Calculated properties

crystal; space group; system; theory; remark; me* [m0]
AgCdCsTe2; I-4m2; -; OFR2; -; 0.18
CSi; R3m; freestanding sheet, 2 layers; TASK; -; 0.44
AuI7Pb2; P-1; -; PBEsol+D3(BJ); doubtful; 0.64
Cd5SSe4; Cm; -; GLLB-SC; -; 0.11
BeCdSSe; P3m1; -; PBEsol+D3(BJ); -; 0.15
CaTi2O5; P-1; -; r2SCAN; doubtful; 1.34
CaMg3O8; R-3; -; PBEsol; -; 1.60
Cd2O6WZn; P21/c; -; r2SCAN; -; 0.79
In2MoO8Sn; Cmmm; -; WC; -; 0.49
K2CaBr4; C2/m; -; PBEsol; -; 0.35
HfO2; Pbcn; -; r2SCAN; -; 1.00
ClOSc; Pmmn; freestanding sheet, 2 layers; r²SCAN+rVV10; -; 1.24